Simulation summary

We ran PET-OMAD-S (machine-learned potential) on Cd₂ZnSTe₂ (Cm) and found that its E_f is -0.47 eV per atom.
We ran PBEsol on Ga3Al2N2Sb3 (I-4m2) and found that its E_f is -0.01 eV per atom.
When LaZr3 (P4/mmm) is calculated with PBEsol, the E_f is 0.10 eV per atom.
We ran PBEsol on CaScPt₂Ga₂ (P3̄m1) and found that its E_f is -0.97 eV per atom.
When LiIn2AsTe2 (I-4m2) is calculated with BEEF-vdW, the E_f is -0.50 eV per atom.
When GaScAl₂N₄ (Cm) is calculated with r²SCAN, the E_f is -1.25 eV per atom.
When AlGaO₃ (Cmc2₁) is calculated with SevenNet-l3i5+D3(BJ) (machine-learned potential), the E_f is -2.40 eV per atom.
We ran RPA@r²SCAN on TeS₂ (P3̄m1) and found that its E_f is 0.05 eV per atom.
We ran HSE06 on Ru7Ir (P-6m2) (remark: doubtful: it includes the strain energy of another functional's geometry) and found that its E_f is -0.01 eV per atom.
When PdSnF₆ (R3̄) is calculated with PBEsol, the E_f is -1.86 eV per atom.
When AgCd₂GaTe₄ (I4̄2m) is calculated with r²SCAN, the E_f is -0.45 eV per atom.
We ran PBEsol on LaAu₂ZnAl (I4̄m2) and found that its E_f is -0.64 eV per atom.
We ran LDA on SnSb₂S₂Te₂ (R3m) and found that its E_f is -0.27 eV per atom.
We ran revTPSS on WMoCrC₃ (P6̄) (remark: doubtful: it includes the strain energy of another functional's geometry) and found that its E_f is -0.15 eV per atom.
We ran r²SCAN on LaEr₂Al (P4/mmm) (remark: doubtful) and found that its E_f is -0.27 eV per atom.
We ran BLYP on Ca₂MgSi₃ (R3̄m) and found that its E_f is -0.21 eV per atom.